Calculated properties

Calculations on the gas-phase reaction HN(CH3)2 + cyclo[OSiH2OSiH2] → CH3N(CH3)SiH2OSiH2OH (second reactant: a molecular model of a siloxane ring of two Si; surface modeled: silica) with PBE0-D3(BJ)//ωB97X-D3(BJ) (remark: not checked against measurements) yield a Δ‡H at 298 K (singlet PES, referenced to separated reactants) of -1.2 kJ mol⁻¹.
With HSE06 on r²SCAN geometries, we obtain for an O atom (bonded to 2 Ga and 2 Zn; to 1 Ga and 2 Zn without the defect; 3.93 Å from the defect) at interstitial H (charge +1; as a hydroxyl; nearest metals Ga at 2.3 Å, Ga at 2.3 Å, Zn at 2.7 Å, In at 2.8 Å and Zn at 3.0 Å) in amorphous oxide with a metal composition of In:Ga:Zn = 2:1:2 (remark: such values missed their lab check; a learned potential made the glass) a ¹⁷O quadrupolar coupling constant C_Q of 3.88 MHz.